DFT results

Compound  Space group  System  Functional  Remark  Result
HfZr4MoN6  P3m1  -  HISS  -  electronic density of states near the Fermi level (within about 0.4 eV) 0.264 states/eV per atom
Ti4Co3  R-3  Hf substituting for Ti (next to 7 Co and 7 Ti), 1 in 16  BEEF-vdW  doubtful: it includes the strain energy of another functional's geometry  substitution energy 0.18 eV